Calculated properties

Formula, Symmetry, Case, Method, Remark, Result
"aqueous conversion of [Ta(C2O4)3(H2O)2]⁻ (dodecahedral, singlet, ligand bound by 6 carboxyl O) to [Ta(C2HO4)(C2O4)2(OH)]⁻ (pentagonal bipyramidal, singlet, ligand bound by 6 carboxyl O, protonated at carboxyl O)", -, "balanced by liquid water; ligand, in any protonation state: oxalate", r²SCAN-D4/SMD//B3LYP-D4 with no outer waters, not checked against measurements, standard Gibbs energy change at 25 °C -8.4 kJ mol⁻¹
decomposition of surface-bound Rh(CH₂CHCH₂)₂ to surface-bound Rh(CH₂CHCH₂)(CH₂CHCH) and hydrogen adatom on Rh(100), -, -, harmonic transition-state theory on optB88-vdW//rev-vdW-DF2, the same calculation in rev-vdW-DF2 missed its lab check on barriers, log₁₀ of the forward rate constant k_f (s⁻¹) at 200 °C 9.4; log₁₀ of the forward rate constant k_f (s⁻¹) at 300 °C 10.1; log₁₀ of the forward rate constant k_f (s⁻¹) at 400 °C 10.6; log10 of the reverse reaction rate per site in s⁻¹ at unit coverages and 300 °C 6.9
interstitial H near the interface of amorphous Al2O3 on monolayer MoS2, -, "2.4 Å into the amorphous Al2O3 from interface 1, bonded to 1 O at charge +1, bonded to 1 H at charge -1, Fermi level at the VBM of monolayer MoS2, against H2 molecules", HISS, one site in one model; the defect moves or rebonds away from this site; not checked against measurements, E_f (q = -1) 3.69 eV
zinc-blende Si₀.₅Ge₀.₅, -, "Tc at the Si position, an ordered alloy, charge 0, spin 1/2, about D2d symmetry, nucleus: Tc with 4 Ge at 2.42 to 2.43 Å, part of the defect and with the most spin", DFT-HSE06, "transition-metal guests' couplings missed their lab check; the orbital term is left out, and may be large", ⁹⁹Tc HFC tensor principal component closest to zero -0.71 MHz; ⁹⁹Tc HFC tensor principal component (intermediate in magnitude) -297 MHz; largest-magnitude principal value of the ⁹⁹Tc hyperfine tensor -297 MHz; ⁹⁹Tc isotropic HFCC from core polarisation alone -78.5 MHz
amorphous Ga-Zn oxide (Ga:Zn = 1:2), -, "O atom (bonded to 1 Ga and 3 Zn; to 3 Zn without the defect; 3.99 Å from the defect) at an O vacancy with one H 3.9 Å away (charge -1; as H on metal; the missing O was bonded to 1 Ga and 3 Zn; the metals nearest to the vacant site are Zn at 1.5 Å, Zn at 1.6 Å, Zn at 1.8 Å, Zn at 2.0 Å and Zn at 3.3 Å)", HSE06 on r²SCAN geometries, "such values missed their lab check; a learned potential made the glass; metals trap two of the electrons, and in HSE06 such forms are almost never as stable as charge +1", ¹⁷O C_Q 2.74 MHz
monoclinic HfO₂, P2₁/c, "pair made of Al at the Hf position and Ta at the Hf position, charge -1, spin 1/2, about C1 symmetry, nucleus: Ta with 7 O at 2.02 to 2.23 Å, part of the defect and with the most spin", r²SCAN on HSE06 geometries, -, Voronoi spin population of the atom 0.614 electrons
AlN, P6₃mc, "ordered alloy formed by replacing 1 out of every 8 Al atoms with C, wurtzite structure, neutral Al₇CN₈ supercell, space group Cm, uniaxial tension along [0001], all other stress components relaxed", DFT-r2SCAN, "the cell distorts with no load, and only one orientation of that was followed", total magnetic moment of the 16-atom cell at a tensile strain of 12.5% 1 μ_B; total magnetic moment of the 16-atom cell at a tensile strain of 12.8% 1 μ_B; total magnetic moment of the 16-atom cell at a tensile strain of 13.1% 1 μ_B; total magnetic moment of the 16-atom cell at a tensile strain of 13.4% 1 μ_B; total magnetic moment of the 16-atom cell at a tensile strain of 13.8% 1 μ_B
tin at the Mo(110)//bcc Ta(110) coincidence interphase boundary, -, "ground-state site, 1 solute atom / 0.63 nm², 9:8 surface-cell match, in-plane rotation 19.5°, strain in Ta 1.1% and 1.1%", DFT-r2SCAN, "an idealized interface, with no sites tried inside the Ta; an atom of the conductor has entered the other material", closest Sn-Mo separation at the solute atom 2.78 angstrom; closest Sn-Ta separation at the solute atom 2.91 angstrom; atoms-in-molecules (AIM) charge of the Sn solute atom -0.30 e; V_Voronoi of the Sn solute 16.7 Å³
amorphous In-Ga oxide (In:Ga = 2:1), -, "O atom (of a hydroxyl; neighbours In at 2.19 Å (which has 6 O), In at 2.23 Å (6 O), Ga at 2.24 Å (6 O); H at 0.981 Å; 0.98 Å from the defect) at interstitial H (charge -1; as a hydroxyl; nearest metals Ga at 2.6 Å, In at 2.7 Å, In at 2.7 Å, In at 2.8 Å and Ga at 3.0 Å)", DFT-r2SCAN, "not checked against measurements; a learned potential made the glass; it may ionize in a larger cell; metals trap two of the electrons, and in HSE06 such forms are almost never as stable as charge +1; without the cell's charged background, about 0.2 eV higher per unit of positive charge; with the core hole its sign may differ", "initial-state contribution to the O 1s binding energy shift from the average over O atoms in the defect-free film 0.90 eV; O 1s binding energy shift without final-state effects, relative to the same atom in the absence of the defect 1.44 eV"
Ni2Si, Pnma, "interstitial Cl, most stable site, Cl next to 4 Ni and 2 Si, Cl taken from Cl2 gas", DFT-r2SCAN, "not checked against measurements; the small cell strains the interstitial, raising its energy", E_sol (no ZPE) 6.02 eV; ZPE-corrected solution energy 6.05 eV
bare (1̄11) surface of the monoclinic polymorph of ZrO₂, -, "ordered monolayer of the thiol C7H8S (R-SH → RS* + H*, R = benzyl, H* on a surface anion)", rev-vdW-DF2, "not checked against measurements; a small difference, which magnifies errors; at one density or more, protons moved, so the layer isn't quite the equation's product", "reaction energy ΔE_r per molecule inserted into the monolayer (from 2.25 to 4.51 molecules/nm², negative if downhill) -1.1 eV"
amorphous In-Ga oxide (In:Ga = 1:1), -, "O atom (of a hydroxyl; neighbours Ga at 1.95 Å (which has 5 O), In at 2.16 Å (5 O); H at 0.975 Å; 0.98 Å from the defect) at interstitial H (charge +1; as a hydroxyl; nearest metals Ga at 2.4 Å, Ga at 2.4 Å, In at 2.8 Å, In at 2.9 Å and Ga at 3.0 Å)", HSE06 on r²SCAN geometries, such values missed their lab check; a learned potential made the glass; includes a lasting rearrangement of the glass, ¹⁷O C_Q -4.97 MHz; quadrupolar asymmetry parameter η_Q 0.85
H at an interstitial site in amorphous In-Ga-Sn oxide (In:Ga:Sn = 4:1:1 at. ratio), -, "sample #6, 155 atoms", r²SCAN + transition-state theory, "a learned potential made the glass; the activation energy is too high, to judge by measurements on In-Ga-Zn oxides", "defect diffusivity at 100 °C in charge state +1, as log10(D in cm²/s) -20.0; defect diffusivity at 200 °C in charge state +1, as log10(D in cm²/s) -16.0; defect diffusivity at 300 °C in charge state +1, as log10(D in cm²/s) -13.4; defect diffusivity at 400 °C in charge state +1, as log10(D in cm²/s) -11.6"
"Cl_i defect in amorphous In-Zn oxide, cation ratio In:Zn = 1:1", -, "at a site where it relaxes in charge state -1 to a chloride ion with Cl–Zn bond lengths of 2.36, 2.51 and 2.69 Å, Fermi level at the CBM, relative to ½Cl₂", DD-PBE0, a learned potential made the glass; not checked against measurements; one site in one model, E_f (q = -1) -0.89 eV
amorphous oxide of In and Ga in the atomic ratio 1:5, -, "Ga atom (with a share of the trapped electrons; neighbours O at 1.86, 1.95 and 1.97 Å; nearest metal In at 2.62 Å; 1.04 Å from the defect) at an O vacancy (charge 0; the missing O was bonded to 2 In and 2 Ga; nearest metals Ga at 1.0 Å, Ga at 2.2 Å, In at 2.2 Å, In at 2.8 Å and Ga at 3.2 Å)", r²SCAN ΔSCF, not checked against measurements; a learned potential made the glass, gallium 2p core-level binding energy minus its mean value in the film without defects -0.23 eV
wurtzite GaN, P6₃mc, "pair made of As at the N position and a N vacancy, net magnetization 1 μB (q = +2), 0 μB (q = +1)", DD-r²SCAN, one charge is never the lowest (negative U); such values missed their lab check, PL band width W(0 K) for electron capture by the +2 state 0.41 eV
single-layer MoS₂ in which S has been replaced by O at a density of 8.6 per square nanometre, -, "recoil ejection of MoO from the surface, MoO (bridging ligands included) kicked normal to and out of the surface, 3 Mo-S, 2 Mo-O and 2 O-Mo bonds to the surface, Mo lying 1.63 Å below the top atom, 1.40 nm² lateral cell, 0 K", r²SCAN molecular dynamics, not checked against measurements; it probably has to squeeze past another atom; the threshold for a recoil of one of its atoms alone could be quite different, threshold recoil energy 17.8 eV; E_th(recoil)/E_removal(frozen atoms) 1.24
"In-Ga-Zn oxide (amorphous, 10:1:1 metal atomic ratio)", -, "In atom (bonded to 4 O; 3.43 Å from the defect) at an O vacancy (charge +2; the missing O was bonded to 2 In and 2 Zn; nearest metals Zn at 2.2 Å, In at 2.3 Å, In at 2.5 Å, Zn at 2.5 Å and In at 3.4 Å)", DFT-r2SCAN, "not checked against measurements; a learned potential made the glass; without the cell's charged background, about 0.2 eV higher per unit of positive charge; with the core hole its sign may differ", "initial-state contribution to the In 1s binding energy shift from the average over In atoms in the defect-free film 0.47 eV; In 1s binding energy shift without final-state effects, relative to the same atom in the absence of the defect 0.05 eV"
the gas-phase ligand exchange Ir(hfac)(CO)2 + Si2H6 → IrH(CO)2 + CF3C(O)CHC(CF3)OSiH2SiH3, -, hfac: hexafluoroacetylacetonate, ωB97M-V//ωB97X-D3(BJ), not checked against measurements, heat of reaction ΔH at 298 K 142.1 kJ mol⁻¹; reaction Gibbs energy Δ_rG at 100 °C and 1 bar 124.7 kJ mol⁻¹; reaction Gibbs energy Δ_rG at 200 °C and 1 bar 120.1 kJ mol⁻¹; reaction Gibbs energy Δ_rG at 300 °C and 1 bar 115.6 kJ mol⁻¹; reaction Gibbs energy Δ_rG at 400 °C and 1 bar 111.0 kJ mol⁻¹
surface reaction AlClI* → AlCl* + I* on aluminum-terminated D023-ZrAl₃(110), -, -, optB88-vdW//rev-vdW-DF2, this method puts whole depositions too far uphill, reaction energy at infinite separation of the adsorbed species 0.05 eV
SiH2I2 adsorbed on Ni/Si-terminated NiSi(111) precovered with 1.9 acac per nm², -, "1.54 nm² cell, acac: acetylacetonate", RPBE//rev-vdW-DF2, the same calculation in rev-vdW-DF2 missed its lab check on clean surfaces; an adsorbed state may be short-lived; the clean surface's cell may differ in width; it binds differently on the clean surface, change in adsorption energy relative to the clean surface (positive = weaker binding) 0.20 eV
hexagonal La₂O₃, P3̄m1, "pair made of Y at the La position and the H interstitial, charge 0, spin 1/2, about Cs symmetry, nucleus: La with 7 O at 2.36 to 2.76 Å, 4.81 Å from the atom with the most spin, mean of 2 alike", PBEsol on HSE06 geometries, this charge is never the stable one; the isotropic part lacks core polarization, isotropic HFCC for lanthanum-139 27.5 MHz; ¹³⁹La dipolar hyperfine term A_dip (A∥ = A_iso + 2A_dip) 4.99 MHz
O₂ on α-cristobalite SiO₂(101) with 4.9 OCH₃/nm², -, "coverage 0.61 per nm², reacted: O2H (with H from the surface, on C)", r²SCAN+rVV10, not checked against measurements; other products may be lower, E_ads for reactive adsorption from the gas phase (negative if exothermic) -1.23 eV
MoN, Pnma, "Br interstitial, minimum-energy configuration, Br uptake from Br₂ gas", PBEsol on rescaled r²SCAN geometries, "not checked against measurements; the defect's cell may have distorted, which slightly raises its energy; the small cell strains the interstitial, raising its energy", E_sol (no ZPE) 7.94 eV; energy of solution corrected for zero-point vibrations using r2SCAN frequencies 7.98 eV
ZnSnO₃ with an amorphous structure, -, "reaction Zn-O + NH3 → Zn-NH2 + H-O of one molecule with one Zn-O bond, local environment of one typical 2.1 Å bond: 6 O around the attacked Zn, 3 Zn and 1 Sn around the departing O, with angles of 89°, 107° and 148° to the bond at the latter", r²SCAN+rVV10, not checked against measurements; a learned potential made the glass; other bonds change too; the search is unsure in glasses with a metal; the energy may include a settling of the glass, insertion energy of the intact molecule from the gas phase to a site beside the bond in the empty glass 1.06 eV
atomic Cl adsorbed on Si-terminated CoSi2(111) precovered with 4.0 (Cp) per nm², -, 1.49 nm² cell, RPBE//rev-vdW-DF2, the same calculation in rev-vdW-DF2 missed its lab check on clean surfaces; the surface itself rearranges; the layer rearranges into a lower form than its reference, energy of adsorption (negative = exothermic) -2.59 eV
rutile SnO₂, -, "pair made of Al at the Sn position and In at the Sn position, lowest formation energy configuration for each q", DD-r²SCAN, the supercell may bias an open shell's anisotropy; not checked against measurements, "biaxial strain coefficient of the formation energy ((001) plane, tensile strain positive) in charge state -1, Fermi energy at the valence-band maximum 4 meV/%; dE_f/dε (uniaxial stress ∥ [100], tensile ε > 0, q = -1, E_F = E_VBM) 1 meV/%"
Si(110) covered with hydrogen except at the reacting site, -, "band of the Si-H stretch of SiH bonded to three Si (3 modes per cell) beside the reacting site before the step SiHCl3(g) → SiHCl2* + Cl* (at two bonded surface atoms (bare Si and bare Si)), A_cell = 1.3 nm²", rev-vdW-DF2, not checked against measurements, IR intensity per cell from the dynamic dipole normal to the surface 25 km/mol
the reaction PtF6(g) + 3/2 Si2H6(g) → Pt(s) + 3 SiF2(g) + 9/2 H2(g), -, -, optB88-vdW//rev-vdW-DF2, "this method missed its lab check, putting depositions too far uphill", electronic energy of reaction -12.04 eV; reaction Gibbs energy at 200 °C with all gaseous species at partial pressures of 1 bar -15.44 eV; reaction Gibbs energy at 300 °C with all gaseous species at partial pressures of 1 bar -16.09 eV; reaction Gibbs energy at 400 °C with all gaseous species at partial pressures of 1 bar -16.73 eV
(111)-oriented TiN with one NH on every N site of the next growth layer, -, "surface N atom (bonded to H and 3 Ti, and to In of the adsorbate; 0.1 Å above the adsorbate-free surface's top heavy atom) beside the adsorbed product of the step N-H* + InMe3 → N-InMe2* + CH4, θ = 1.08 nm⁻²", r²SCAN+rVV10, an idealized termination; the product may have lower forms, N–H bond length 1.02 angstrom; length of the shortest nitrogen–titanium bond 2.09 angstrom; distance from N to its farthest bonded Ti neighbor 2.20 angstrom; length of the N-In bond to the adsorbed species 2.40 angstrom
Sr-substituted polar orthorhombic Hf₀.₅Zr₀.₅O₂ with Sr on 3.12% of cation sites and 1.56% of the O sites vacant to compensate it, -, "ε_xx = ε_yy = -3% referred to the polar phase's (111) plane, this phase's own lowest-energy orientation, one SQS realization, Zr₁₆Hf₁₅SrO₆₃", DFT-PBEsol, not checked against measurements, shortest edge length of the pseudo-cubic unit cell 5.004 angstrom; intermediate pseudocubic lattice parameter 5.023 angstrom; longest pseudocubic lattice parameter 5.186 angstrom
first TS of aqueous acid hydrolysis involving H₃O⁺ that cleaves the Si-N bond of the silicon nitride model cluster Si(NHSiH₃)(NH₂)₂-NH₂, -, "3 further explicit waters, etchant at 1 mol/L, associative path; at this point: Si-O forms", B3LYP-D4/C-PCM, -, "interatomic distance r(Si-N) for the bond to the departing group 1.726 angstrom; ∠(forming bond, bond to LG) 84 degrees"